Computed values

| Formula | Space group | Case | Theory | Remark | Result |
|---|---|---|---|---|---|
| zinc blende AlN with Li on 4.17% of the cation sites and Hf on 8.33% of the cation sites | - | stress-free, one quasi-random Al42Hf4Li2N48 cell | GGA-PBEsol | not checked against measurements | unit-cell edge length a 4.432 angstrom |
| hydroxylated (-111) surface of monoclinic ZrO2 with 4.5 bridging OH groups per nm² | - | C atom (bonded to 2 H, C and Zn) of intact adsorbed ZnEt2, coverage 0.75 per nm² | PBEsol ΔSCF on r2SCAN+rVV10 geometries | not checked against measurements; a bond of the surface opens | C 1s XPS binding-energy shift relative to C bonded to 2 H, C and Zn in gas-phase DEZn -1.51 eV |
| CH3CH2OH* → CH2CH2OH* + H* on Cp-precovered Ru(0001) (1.9 Cp/nm²) | - | 1.59 nm² cell | optB88-vdW//rev-vdW-DF2 | the same calculation in rev-vdW-DF2 missed its lab check on clean surfaces' barriers; any barrier to entering the layer is left out | energy of the activated complex relative to the reactant in the gas phase 0.10 eV |
| single Au self-adatom on Au(111) under 3% biaxial tension | - | - | GGA-PBEsol | the same calculation in r2SCAN+rVV10 missed its lab check on metal adatoms | energy change on adsorbing an isolated atom on the surface (negative if bound) -3.073 eV |
| Al(C2H5)3 on Al-terminated Al3Ta(110) with 5.7 Br atoms per nm² preadsorbed | - | 1.4 nm² cell | optB88-vdW//rev-vdW-DF2 | the same calculation in rev-vdW-DF2 missed its lab check on clean surfaces; an adsorbed state may be short-lived; it may split as it lands; it binds differently on the clean surface | adsorption energy difference from the bare surface (positive if weaker) 0.01 eV |
| C_i near the SiO2/4H-SiC(0001) and (000-1) interfaces (structure model 3) | - | 0.6 Å into the amorphous SiO2 from interface 2, the C face, (000-1), of 4H-SiC against SiO2, bonded to 1 C + 1 O at charge +2, bonded to 1 C + 1 H + 2 Si at charge -2 | HSE06 | one site in one model; includes a wider rearrangement of the stack; the defect moves or rebonds away from this site; this method missed its lab check; includes rebonding | vertical transition level for charge 0 to -1 above the VBM of 4H-SiC 3.65 eV; reorganisation energy released in charge state -1 after vertical charge transition from 0 0.87 eV; vertical transition level for charge -1 to 0 above the VBM of 4H-SiC 1.36 eV; reorganisation energy released in charge state 0 after vertical charge transition from -1 1.42 eV; 1D configuration coordinate offset ΔQ, charge states 0/-1 13.2 amu^½ Å |
| SiH4 adsorbed on Si-terminated IrSi(011) (axes b < a < c) precovered with 2.5 CH2CHCH2 per nm² | - | 1.57 nm² cell | optB88-vdW//rev-vdW-DF2 | the same calculation in rev-vdW-DF2 missed its lab check on clean surfaces; an adsorbed state may be short-lived | adsorption energy difference from the bare surface (positive if weaker) -0.04 eV |
| SiBrN(CH3)2_ads → SiN(CH3)2_ads + Br_ads on silicon-terminated Mo5Si3(110) | - | - | rev-vdW-DF2 | - | dTS(Si-Br), breaking bond 2.90 angstrom; transition-state imaginary-mode wavenumber with immobile slab atoms, sign dropped 78 1/cm; net atomic Bader charges summed over the adsorbate in the transition state -0.34 e; E_ZPE(TS) − E_ZPE(IS) 0.00 eV |
| *CNH → *CN + *H on the Si/Ti-terminated Ti5Si3(0001) facet | - | - | harmonic transition-state theory on rev-vdW-DF2 | this method missed its lab check on barriers; the program warned about an electronic state | log10 of the reverse rate constant in s⁻¹ at 300 °C, per site at unit coverages 4.6 |
| gaseous SnBr3I | - | name: tribromoiodotin | G0W0@ωB97X-D3(BJ)//ωB97X-D3(BJ) | not checked against measurements | ionization energy of occupied level 2, counted from the highest, degenerate levels grouped 11.1 eV; ionization energy of occupied level 3, counted from the highest, degenerate levels grouped 11.5 eV; ionization energy of occupied level 4, counted from the highest, degenerate levels grouped 12.9 eV; ionization energy of occupied level 5, counted from the highest, degenerate levels grouped 13.1 eV; ionization energy of occupied level 6, counted from the highest, degenerate levels grouped 16.7 eV; ionization energy of occupied level 7, counted from the highest, degenerate levels grouped 21.9 eV |
| complex of one oxygen vacancy and 2 hydrogen atoms near the m-HfO2(001)/a-SiO2 interface | - | 6.2 Å into the amorphous SiO2 from interface 1 | r²SCAN | one site in one model; a metastable level in HSE06; the passivant doesn't stay bonded at the defect; includes a wider rearrangement of the stack; an unsure charge correction; its depth differs with its charge; the same calculation in HSE06 missed its lab check | trap energy above the monoclinic HfO2 valence band, +4/+2 transition 3.12 eV |
| an adatom of W on free-standing monolayer WSe2 (2H) under 4% biaxial tension | - | - | rev-vdW-DF2 | the adatom has sunk in, nearly as a split interstitial; the same atoms are lower as another defect; not checked against measurements | binding energy of the free neutral atom to the sheet (positive if bound) 3.60 eV |
| polar orthorhombic (Pca21) Hf0.5Zr0.5O2 with Cr on 18.8% of the cation sites and compensating vacancies on 4.69% of the O sites | - | stress-free, one quasi-random Hf13Zr13Cr6O61 cell, lowest unconstrained path found for polarization reversal in 32 formula units | HSE06 on r2SCAN+rVV10 geometries | the saddle is unconfirmed | computed energy band gap (at the transition state) 3.3 eV |
| H diffusion along the Σ5 (210)[001] symmetric tilt grain boundary in fcc Al | - | - | RPBE | the same calculation in r2SCAN missed its lab check | ΔE_sub of H relative to the most stable H state there 0.23 eV; energy of H in the interstitial position above its ground-state configuration there 0.00 eV |
| NiCp(NO) adsorbed on Ni-terminated δ-Ni2Si(100) (axes b < a < c) precovered with 3.8 Cl per nm² | - | 1.05 nm² cell | rev-vdW-DF2 | this method missed its lab check on clean surfaces; the layer rearranges into a higher form than its reference, and a lower one may exist; an adsorbate's ring lies on the surface, and has nearly left its metal | ΔE_ads (negative for stable adsorption) -2.55 eV; adsorption energy difference from the bare surface (positive if weaker) 0.38 eV |
| θ-Al2O3 | C2/m | interstitial indium diffusion, path: the lowest for long-range travel along one line, charge +1 | HSE06 | not checked against measurements | migration barrier Em 1.05 eV |
| CH3CHCH2* → CH2CHCH2* + H* on Ir(211) precovered with 7.3 CO/nm² | - | 1.09 nm² cell | rev-vdW-DF2 | this method missed its lab check on clean surfaces' barriers; the layer rearranges into a higher form than its reference, and a lower one may exist; the layer rearranges into a lower form than its reference; the layer has a lower arrangement that the search missed; the barrier may be too high, as the path starts above the reactants' lowest state | reverse activation barrier from the separately adsorbed products 0.68 eV |
| chlorinated (-111) facet of m-HfO2 carrying 9.2 Cl per square nanometre | - | top Hf atom (originally bonded to 4 O and 3 Cl) carrying 3 acnac (the surface has 3 Cl fewer; acnac = 4-iminopent-2-en-2-olate), 1.31 nm² cell | r2SCAN+rVV10 | includes the strain of a crowded layer | Bader charge on Hf 2.71 e; total Bader charge of the ligands -1.86 e; outward movement of the Hf atom 2.85 angstrom; shortest surface bond of the Hf atom 2.10 angstrom; number of unbroken bonds between the Hf atom and the surface 2 |
| one Se atom on free-standing graphene with a single C vacancy whose 3 rim atoms are replaced by N | - | where it lands | r2SCAN+rVV10 | within the noise | 3rd highest harmonic wavenumber of the guest with the sheet frozen 99 1/cm |
| the reaction HCOOH* → HCOO* + H* on Pt(111) | - | - | optB88-vdW//rev-vdW-DF2 | not checked against measurements | reaction energy with each species adsorbed separately -0.06 eV |
| cubic WN | Pm-3m | interstitial chlorine diffusion, at rest Cl takes a site of N and pushes that atom out | r²SCAN | not checked against measurements; the lowest interstitial has a host atom off its site, which may take a high barrier to reach; in the undisturbed crystal it would dissolve less, bind to vacancies much more strongly and perhaps move faster; a lower path may have been missed | migration barrier for 3D diffusion without ZPE correction 5.73 eV; migration energy for three-dimensional diffusion including zero-point energy 5.71 eV |
| initially bare α-MoO3(010), after replacing 5.4 O per nm² by 2 Cl each | - | 1.29 nm² cell | r2SCAN+rVV10 | a rebuilt layer, which a real surface needn't reach; from a provisional projection; the slab may be too thin | bond-averaged ICOHP before surface treatment for the retained back bonds to oxygen of a raised surface molybdenum atom binding 3 added Cl -5.96 eV; average ICOHP of the intact Mo–O back bonds after modification for a lifted surface Mo atom bonded to 3 added Cl -6.21 eV |
| aqueous [Sr(C6H5O2)(H2O)7]⁺ | - | square antiprismatic, singlet, ligand bound by 1 phenolic O, protonated at phenolic O; ligand, in any protonation state: catecholate | ωB97M-V/SMD//B3LYP-D4 with no outer waters | - | highest occupied molecular orbital (HOMO) energy -7.674 eV; LUMO level (possibly a diffuse orbital) 0.370 eV; implicit solvation energy -362.0 kJ/mol; dipole moment μ about the centre of mass 17.09 D |
| amorphous In-Ga-Zn-O (In:Ga:Zn = 5:1:6) | - | O atom (bonded to 1 In and 3 Zn; 3.78 Å from the defect) at an O vacancy holding one H (charge +1; as H on metal; the missing O was bonded to 2 In and 2 Zn; nearest metals Zn at 1.7 Å, In at 2.0 Å, In at 2.6 Å, Zn at 2.8 Å and Zn at 3.0 Å) | HSE06 on r2SCAN geometries | such values missed their lab check; a learned potential made the glass | ¹⁷O quadrupolar coupling constant C_Q -1.50 MHz |
| acac dissociation from adsorbed Rh(acac)(CO)2 into Rh(CO)2* + acac* on H-precovered Rh(211) (11.2 H/nm²) | - | 1.78 nm² cell, acac: acetylacetonate | harmonic transition-state theory on rev-vdW-DF2 | this method missed its lab check on clean surfaces' barriers; may be too fast, as any rise to the separated fragments isn't counted | log10(kf/s⁻¹) at 200 °C 9.0; log10(kf/s⁻¹) at 300 °C 9.6; log10(kf/s⁻¹) at 400 °C 10.1; log10 of the reactive sticking probability at 300 °C, assuming no blocking by the layer 0.0 |
| fluorinated anatase TiO2(001), with 4.7 terminal F per nm², after replacing 0.8 O per nm² by 2 F each | - | 1.28 nm² cell | r2SCAN+rVV10 | a rebuilt layer, which a real surface needn't reach | back bonds broken per computational cell 2 |
| 4H-SiC | P63mc | Mg on Si's site next to Si on C's site, in its lowest form at each charge | HSE06 | a charge isn't stable at this strain; not checked against measurements | ΔE_form (-2% biaxial strain, (001) plane, q = 0) 1465 meV |
| F-covered AlN(0001) (3 F per 4 topmost Al) | - | N atom (bonded to 2 C, and to Al of the surface) of intact adsorbed pyridine, coverage 1.00 per nm² | HSE06 ΔSCF on r2SCAN+rVV10 geometries | its lab check passed, but had no case like this; the slab has an unscreened polarization field; the slab's own field lowers the top's lines by roughly 0.55 eV against the substrate's; a bond of the surface opens | BE(N 1s) relative to E_vac of the surface prior to adsorption (single-line experimental calibration) 405.95 eV; N 1s core-level shift with respect to the substrate line 2.46 eV |
| diamond-cubic Ge | - | phosphorus-vacancy complex (P_Ge–V_Ge), net spin 0 μB at charge -1 and 1 μB at charge -2 | HISS | the spin is unsure | mass-weighted lattice relaxation ΔQ between the -1 and -2 charge states 2.99 amu^½ Å; maximum atomic displacement between charge states -1 and -2 0.14 angstrom |
| ordered Hf0.5Zr0.5O2 | Pc | nitrogen replacing oxygen (N_O), on the O site with 2 Hf + 1 Zr neighbours at a mean 2.11 Å, net spin 1 μB at charge +2 and 0 μB at charge +1, in a metastable form at charge +1 | r²SCAN | the host also self-traps holes; such barriers missed their lab check, and real ones can be far lower | Marcus-theory energy barrier to hole capture, initial charge +1 0.01 eV |
| cubic C | Fd-3m | beryllium-vacancy complex (Be_C–V_C), net spin 1 μB at charge -1 and 2 μB at charge -2 | HISS | this method missed its lab check | (-/2-) CTL above the VBM 2.76 eV; (-/2-) CTL below the CBM 3.26 eV |
| amorphous In-Ga-Zn-O (In:Ga:Zn = 2:1:3) | - | O atom (bonded to 2 In and 2 Zn; 2.90 Å from the defect) at interstitial H (charge +1; as a hydroxyl; nearest metals In at 2.5 Å, Zn at 2.6 Å, In at 2.6 Å, Zn at 2.7 Å and Zn at 2.8 Å) | LAK on r2SCAN geometries | such values missed their lab check; a learned potential made the glass | ¹⁷O quadrupolar coupling constant C_Q 2.47 MHz |